Within RPBE + harmonic transition-state theory on rescaled rev-vdW-DF2 geometries and vibrations, B out-diffusion at the Ru(10-11) surface (1.5 B/nm², most stable site at 2.15–4.3 Å depth → most stable site at depth ≤ 2.15 Å) (remark: not checked against measurements) is found to have a lg(k/s⁻¹) at 200 °C of -3.8, a lg(k/s⁻¹) at 300 °C of -0.9 and a lg(k/s⁻¹) at 400 °C of 1.2.

an O vacancy near the interface of SiO2 on polar 4H-SiC surfaces (3.1 Å into the amorphous SiO2 from interface 1, the Si face, (0001), of 4H-SiC against SiO2, total charge +1, reaction: Si-H-Si → Si-Si + H on a nearby anion) was studied in HISS + transition-state theory with a kT/h prefactor (remark: one path at one site in one model; not checked against measurements), where its base-10 logarithm of the zero-point-corrected forward rate in s⁻¹ at 125 °C equals -19.2, its base-10 logarithm of the zero-point-corrected forward rate in s⁻¹ at 400 °C equals -5.8, its log10(k_rev/s⁻¹) with zero-point energy correction at 125 °C equals -14.9 and its log10(k_rev/s⁻¹) with zero-point energy correction at 400 °C equals -3.3.

Within r2SCAN ΔSCF on r2SCAN+rVV10 geometries, an I atom (bonded to Ti, and to Si of the surface; one of 3 alike) of intact adsorbed TiI4 on clean Si(100)-p(2×2) with buckled dimers (surface coverage 0.85 nm⁻²) (remark: not checked against measurements; at best metastable, as a reacted form is lower; less sure, as electrons probably drifted into a level that the hole pulls down) is found to have a core-level I 3d5/2 binding-energy shift (relative to I bonded to Ti in gaseous titanium tetraiodide) of -1.00 eV and a final-state (screening) part of the I 3d5/2 shift (relative to I bonded to Ti in gaseous titanium tetraiodide) of -1.70 eV.

Within RPBE ΔSCF on r2SCAN+rVV10 geometries, a C atom (bonded to 3 H and C; one of 8 alike) of intact adsorbed Ti(OiPr)4 on pristine Mo(110) (surface coverage 0.65 nm⁻²) (remark: its lab check passed, but had no case like this) is found to have a binding energy of the C 1s photoemission line (zero at the Fermi level, calibrated using one measured line) of 285.24 eV.